Compound & Symmetry & System & Functional & Result \\
\hline
Ba$_{2}$MgCdAs$_{4}$ & No. 119 & fixed Ba$_{2}$MgZnAs$_{4}$ cell & r2SCAN & computed bandgap 0.00 eV \\
Na$_{2}$ThSb$_{2}$ & No. 164 & +1.5% [1-100]/[11-20] shear strain & HISS & hole conductivity effective mass (directional harmonic mean) 0.320 m0 \\